Calculated properties

amorphous In-Ga-Zn oxide (In:Ga:Zn = 10:1:1), H atom (neighbours In at 1.80 Å (which has 4 O); nearest O at 2.53 and 2.65 Å) at interstitial H (charge -1; as H on metal; nearest metals In at 1.8 Å, In at 2.7 Å, In at 2.7 Å, In at 3.1 Å and In at 3.1 Å)
functional: HSE06 on r2SCAN geometries
remark: such values missed their lab check, which had only other elements; a learned potential made the glass; usually not the lowest form at this charge
C_Q(²H): 0.049 MHz
EFG asymmetry parameter η: 0.05

diamond cubic Si, (N_Si–C_Si) defect complex, charge 0, spin 1/2, about C3v symmetry, nucleus: Si with 4 Si at 2.35 to 2.36 Å, 4.03 Å from the atom with the most spin, mean of 3 alike
functional: HSE06
remark: sensitive to the k-mesh; the isotropic part lacks core polarization
isotropic part of the ²⁹Si hyperfine tensor: 4.93 MHz
A_dip(²⁹Si) (A∥ = A_iso + 2A_dip): -0.45 MHz

cubic Cu [Fm-3m], unsupported nanowire of diameter 1.27 nm with its axis along [111], made, periodic cell containing 69 atoms
functional: r2SCAN
remark: this method missed its lab check on elements' work functions
work function Φ: 4.31 eV

gaseous PdO2, name: palladium dioxide
functional: binary-encounter-Bethe (BEB) theory on Hartree-Fock orbitals with an ωB97M-V threshold
remark: not checked against measurements; its ionization threshold is unsure; Hartree-Fock's electronic state may differ from DFT's; a ground state's spin is unsure; spin-contaminated
total ionization cross section at an incident electron energy of 12 eV: 0.0844 Å²
total ionization cross section at an incident electron energy of 15 eV: 0.450 Å²
total ionization cross section at an incident electron energy of 20 eV: 1.66 Å²
total ionization cross section at an incident electron energy of 30 eV: 3.77 Å²
total ionization cross section at an incident electron energy of 50 eV: 5.86 Å²
total ionization cross section at an incident electron energy of 70 eV: 6.61 Å²

o-HfO2 [Pca2_1], S_O center, Wyckoff 4a site, coordinated by 3 Hf and 1 O, mean neighbour distance 2.21 Å
functional: HSE06
remark: this charge state isn't settled
nearest-neighbor S-O distance (charge state +4): 1.57 Å
distance of the S atom from the lattice site, charge +4: 1.21 Å
nearest-neighbor S-O distance (charge state +2): 1.68 Å
distance of the S atom from the lattice site, charge +2: 0.26 Å
nearest-neighbor S-Hf distance (charge state 0): 2.35 Å
distance of the S atom from the lattice site, charge 0: 0.42 Å

an O vacancy with added H near the interface of amorphous SiO2 on amorphous InGaZnO4 (model 2), 6.6 Å into the amorphous InGaZnO4 from interface 1
functional: TASK
remark: one site in one model; shallow levels aren't counted; the passivant doesn't stay bonded at the defect; includes a wider rearrangement of the stack; its depth differs with its charge
most stable defect charge state with the Fermi energy at the amorphous InGaZnO4 valence-band edge: 3 e
stable defect charge for the Fermi level at the bottom of the conduction band of amorphous InGaZnO4: 1 e

N on O's site in a stack of amorphous SiO2 between TiN(001) electrodes with 1.7 more O per nm², 1.9 Å from the electrode's outer plane at interface 1, at a site bonded to 2 Si + 1 Ti, 8.6×10¹³ per cm²
functional: PBEsol
remark: one site in one model; not checked against measurements
defect formation energy for electrons exchanged with the electrode Fermi level, with respect to N2 and O2 molecules: 2.84 eV

Al adatom on free-standing 1L 1H-MoSe2 with one top-face Se atom exchanged for O, at the site where it settles coming from above
functional: r2SCAN+rVV10
net Bader charge of Al: 1.03 e
m_Hirshfeld(Al): 0.01 Bohr magnetons
total magnetization: 1 Bohr magnetons
minimum Al–O separation: 1.83 Å